- In3GaGe4O14 (R-3m, No. 166): MACE-MPA-0 (machine-learned potential) shear modulus (Hill average) 67.69 GPa, Young's modulus (Hill average) 180.8 GPa, elastic constant C11 252.8 GPa, elastic constant C12 135.5 GPa, elastic constant C13 151.2 GPa, elastic constant C33 274.8 GPa
- alpha-nickel molybdate, +0.8% biaxial strain in the (001) plane: r²SCAN+rVV10 (remark: doubtful) mean electron mass 1.90 electron masses
- Ba4Pd2Au (R-3m, No. 166), on the lattice of Ca4Pd2Au: vdW-DF-C09 density of states within about 0.2 eV of the Fermi level 0.347 states/eV per atom
- MnPt2Al4 (R-3m, No. 166): DFT (PBEsol) net moment 0.3 μB per atom